Simulation summary

SmCoGe [Pnma]
functional: DFT (r2SCAN)
largest sphere-integrated spin magnetic moment (4f moments omitted): 1.45 μB
mean spin splitting ⟨ΔEs⟩ of the filled bands (topmost 1 eV): 0.042 eV
mean spin splitting ⟨ΔEs⟩ of the empty bands (lowest 1 eV): 0.065 eV
largest transport spin polarization: 31 %
stabilization energy of the best altermagnetic state over the best competing magnetic state: 11 meV per magnetic atom

BiSn₂Sr₂ [Cmmm]
functional: r²SCAN+rVV10
average interband ε₂ between 800 and 2500 nm: 15

ScPdCsCl₆ [P312]
functional: r²SCAN+rVV10
electron density-of-states effective mass: 8.8 m_e
NC (300 K): 6.5e+20 per cm³
energy distance to the next-lowest conduction band with the same spin orientation: 0.01 eV
opposite-spin CB edge relative to the overall CB minimum: 1.72 eV
effective mass of a hole (m*h): 11 m_e
DOS effective mass m*_DOS (holes): 8.8 m_e

LaPdPtSi [P4/nmm]
functional: DFT (r2SCAN)
orbital-resolved DOS at EF for La 5d (eV⁻¹ per La atom): 0.52
orbital-resolved DOS at EF for La 4f (eV⁻¹ per La atom): 0.075
orbital-resolved DOS at EF for Pd 4d (eV⁻¹ per Pd atom): 0.30
orbital-resolved DOS at EF for Pt 5d (eV⁻¹ per Pt atom): 0.15
orbital-resolved DOS at EF for Si 3p (eV⁻¹ per Si atom): 0.48

As₂O₂Cl₆ [P2₁/c]
functional: r²SCAN with spin–orbit coupling
valence-band spin splitting: 0.00 meV
valence-band spin-splitting coefficient α: 0.00 eV Å
CB spin splitting: 0.00 meV
spin-splitting parameter α of the conduction band: 0.00 eV Å

Nb₂Bi₂BaO₉ [Cmc2₁]
functional: r²SCAN shifted to the HSE06 gap
refractive index at 589 nm for light polarized along a: 2.32
refractive index for 589 nm light polarised parallel to the b-axis: 2.31
refractive index along the c axis at 589 nm: 2.31

Ir₄MgB₃ [Pmmm]
functional: DFT (r2SCAN)
mean atoms-in-molecules (AIM) charge on Mg: 1.62 e
mean atoms-in-molecules (AIM) charge on Ir: -0.60 e
mean atoms-in-molecules (AIM) charge on B: 0.26 e

Ni₅BaSi₂ [Immm]
functional: DFT (r2SCAN)
orbital-resolved DOS at EF for Ba 5d (eV⁻¹ per Ba atom): 0.58
orbital-resolved DOS at EF for Ni 3d (eV⁻¹ per Ni atom): 0.51
orbital-resolved DOS at EF for Si 3p (eV⁻¹ per Si atom): 0.46